Computed values

Crystal  Functional  Remark  Result
gas-phase reaction W(O)HCl3 → WOCl2 + HCl  CCSD(T)//PBE0-D3(BJ)  not checked against measurements; the products need a change of spin  Δ‡H at 298 K (one step) 173.1 kJ mol⁻¹
the gas-phase reaction TaH5 + H2S → TaH4(SH) + H2  CCSD(T)//PBE0-D3(BJ)  not checked against measurements; the reactants first form a complex; the barrier from the reactants' complex may be much higher  apparent enthalpy barrier of the single step at 298 K, relative to infinitely separated reactants -13.0 kJ mol⁻¹